At the r2SCAN level, NbRe47 (space group P-62m, hexagonal) shows a total magnetic moment per atom of 0.00 μB/atom.
At the r2SCAN+rVV10 level, AcTe (space group Pm-3m, cubic) shows a total magnetic moment per atom of 0.34 μB/atom.
At the HSE06+D3 level, Pb2HfO6 (space group P42/mnm, tetragonal) shows a total magnetic moment per atom of 0.00 μB/atom.
At the optB86b-vdW level, ZrSnSe4 (space group P2/m, monoclinic) shows a total magnetic moment per atom of 0.00 μB/atom.
According to r2SCAN+rVV10, Li2PdF4 (space group I4/m, tetragonal) has a total magnetic moment per atom of 0.00 μB/atom.
At the r2SCAN+rVV10 level, Rb3PS4 (space group Pnma, orthorhombic) shows a total magnetic moment per atom of 0.00 μB/atom.
At the r2SCAN+rVV10 level, demicheleite-(I) (BiSI) shows a total magnetic moment per atom of 0.00 μB/atom.
According to r2SCAN, LiLa2Mg3 (space group P4332) has a total magnetic moment per atom of 0.00 μB/atom.
According to r2SCAN+D4, Mo2O5Cl2 (space group C2/m, monoclinic) has a total magnetic moment per atom of 0.00 μB/atom.
According to r2SCAN, NiGaSi (space group F-43m, cubic) has a total magnetic moment per atom of 0.00 μB/atom.
According to r2SCAN+rVV10, FeBr3 (space group R-3, rhombohedral) has a total magnetic moment per atom of 0.00 μB/atom.
According to r2SCAN+rVV10, Cs3Sc2I9 (space group P63/mmc, hexagonal) has a total magnetic moment per atom of 0.00 μB/atom.
At the r2SCAN+rVV10 level, Lu2ThZrSb2 (space group P2221, orthorhombic) shows a total magnetic moment per atom of 0.00 μB/atom.
According to PBE, CsNi3Sn5 (space group P6/mmm, hexagonal) has a total magnetic moment per atom of 0.00 μB/atom.
At the r2SCAN level, EuTiN2 (space group Pmmn) shows a total magnetic moment per atom of 1.74 μB/atom.
At the r2SCAN level, UFe2Ge2 (space group I4/mmm, tetragonal) shows a total magnetic moment per atom of 0.50 μB/atom.